DFT results

Pb4S2SeTe [C2/m, no. 12], (100) facet, 7.0 Å film by PW91 (remark: doubtful: it includes the strain energy of another functional's geometry) -> E_surf 0.55 J m⁻²
cotunnite-type barium bromide, (001) facet, 9.9 Å film by PET-OMat-S (machine-learned potential) -> E_surf 0.14 J m⁻²
rutile SnO2 [P42/mnm], (110) surface, 13.5 Å film by MACE-MPA-0+D3(BJ) (machine-learned potential) -> E_surf 1.36 J m⁻²
BeZn2S2Se [Imm2, no. 44], (010) facet, 22.2 Å film by MACE-MPA-0 (machine-learned potential) -> E_surf 0.45 J m⁻²